DFT results

| compound | space group | case | expt. | theory | remark | result |
|---|---|---|---|---|---|---|
| Hg2SeTe | #156 | substitutional P impurity at the Te site (P_Te) (site 1 of 3), 1/9 substitution | - | r2SCAN | - | lattice constant a 4.480 Å; cell length c 22.00 Å; avg. dopant–NN distance (4 neighbors) 2.459 Å; atomic volume change ΔΩ/Ω0 -2.208 % |
| Zr3HfO8 | #21 | substitutional Sc impurity at the Zr site (Sc_Zr) (site 1 of 2), 1/12 substitution | - | r2SCAN | - | lattice constant a 5.676 Å; unit-cell parameter b 10.62 Å; cell length c 5.676 Å; avg. dopant–NN distance (6 neighbors) 2.110 Å; atomic volume change ΔΩ/Ω0 -0.133 % |
| CuPd7Ag10 | Cm | middle pair | - | r2SCAN | - | lattice constant a 16.93 Å; unit-cell parameter b 8.018 Å; cell length c 8.888 Å; shortest Cu–Cu distance 4.043 Å |
| Te2O3F2 | #2 | substitutional Se impurity at the O site (Se_O) (site 3 of 3), 1/12 substitution | - | HSE06+D3 | - | lattice constant a 5.716 Å; unit-cell parameter b 6.217 Å; cell length c 7.080 Å; avg. dopant–NN distance (2 neighbors) 2.575 Å; atomic volume change ΔΩ/Ω0 10.51 % |
| Ni7Pd | #123 | substitutional Cu impurity at the Ni site (Cu_Ni) (site 2 of 4), 14.3% Cu-doped | - | PBEsol | - | lattice constant a 2.527 Å; cell length c 13.87 Å; avg. dopant–NN distance (12 neighbors) 2.497 Å; atomic volume change ΔΩ/Ω0 0.901 % |
| FeMnAl2 | P4/mmm | Ni substituting for Fe, 1 in 8 | - | r2SCAN | doubtful: the cells may be in different spin or electronic states, so their differences needn't come from the stated change | lattice constant a 2.901 Å; cell length c 6.112 Å; avg. dopant–NN distance (8 neighbors) 2.461 Å; atomic volume change ΔΩ/Ω0 3.278 % |
| Mo2Nb2S5Se3 | #1 | substitutional Te impurity at the Se site (Te_Se) (site 1 of 3), 1/6 substitution | - | r²SCAN+D3(BJ) | - | lattice constant a 3.318 Å; unit-cell parameter b 5.744 Å; cell length c 13.03 Å; avg. dopant–NN distance (3 neighbors) 2.734 Å; atomic volume change ΔΩ/Ω0 2.056 % |
| V | Im-3m | - | a = 3.028 Å (polycrystal, wire, before zinc uptake, X-ray diffraction), density = 5.96 g/cm³ (bcc, 293 K) | r2SCAN | - | lattice constant a 2.986 Å; ρ 6.356 g/cm3; average nearest-neighbor distance ⟨dNN⟩ 2.586 Å; average distance from V to its 8 nearest neighbors 2.586 Å |